* CsAuSe2S (space group C2/c): r2SCAN+rVV10 electric field gradient (EFG) Vzz at gold nuclei -48.6 ×10²¹ V/m², asymmetry parameter η of the Au EFG tensor 0.07
* CaYPdAu (space group Amm2, #38): r2SCAN electric field gradient (EFG) Vzz at gold nuclei 12.6 ×10²¹ V/m², asymmetry parameter η of the Au EFG tensor 0.22
* La4IrPTe2 (space group P2/m, #10): r2SCAN+rVV10 electric field gradient (EFG) Vzz at iridium nuclei 36.9 ×10²¹ V/m², asymmetry parameter η of the Ir EFG tensor 0.15, abs(CQ) for Ir 728 MHz, highest pure quadrupole resonance frequency of iridium 365 MHz
* KLa2OsO6 (space group P21/c): r2SCAN electric field gradient (EFG) Vzz at osmium nuclei -7.47 ×10²¹ V/m², asymmetry parameter η of the Os EFG tensor 0.34, abs(CQ) for Os 155 MHz, highest pure quadrupole resonance frequency of osmium 79.2 MHz